PbS, sheet by revPBE → hole mass (harmonic mean over directions) 0.164 m_e
ZrGeO4 (zirconium germanate) [P21/c] by DFT-PBEsol → mean distance from the Ge site to its 6 nearest neighbours 1.922 Å
ordered Mg0.5Zn0.5O [Cm], at 6 GPa by PBE+D3(BJ) → mean electron mass 0.28 electron masses
ordered In1.5Ga0.5O3 [R3], +2% biaxial strain in the (0001) plane by DFT (r2SCAN) → hole mass (harmonic mean over directions) 2.636 m_e, energy relative to the unstrained cell 10.32 meV/atom, mean in-plane stress, positive in tension 6.965 GPa